Compound  Symmetry  Functional  Percentage fall in electron velocity from its maximum on doubling the field at 600 K [%]  Peak drift velocity vp of electrons at 600 K [10⁷ cm/s]  Field strength at which the electron drift velocity rises to 90% of its maximum (T = 600 K) [kV/cm]  μe along the field (Monte Carlo, 600 K) [cm2/V·s]  Field Ep at the maximum of the 600 K electron velocity-field curve [kV/cm]  Average carrier energy for electrons at 600 K under a 100 kV/cm applied field [eV]
ordered Mg0.2Zn0.8O  P3m1, No. 156  ensemble Monte Carlo (on r²SCAN's valleys corrected by HSE06)  21  1.79  360  74  520  0.089